Compound & Case & Method & Remark & log10 of the backward rate constant in site⁻¹ s⁻¹ at 300 °C and unit coverages \\
\hline
reaction Ru(chd)(CO)2* → Ru(chd)(CO)* + CO* on Ru(10-15) & chd: 1,3-cyclohexadiene & harmonic transition-state theory on r²SCAN+rVV10//rev-vdW-DF2 & the same calculation in rev-vdW-DF2 missed its lab check on barriers; an adsorbate's ring lies on the surface, and has nearly left its metal & 9.8 \\
HCOOH(ads) → HCO(ads) + OH(ads) on Mo(110) at an acac precoverage of 2.3 nm⁻² & 1.75 nm² cell, acac: acetylacetonate & harmonic transition-state theory on optB88-vdW//rev-vdW-DF2 & the same calculation in rev-vdW-DF2 missed its lab check on clean surfaces' barriers; the layer rearranges into a higher form than its reference, and a lower one may exist; the layer rearranges into a lower form than its reference; the layer has a lower arrangement that the search missed & -5.5 \\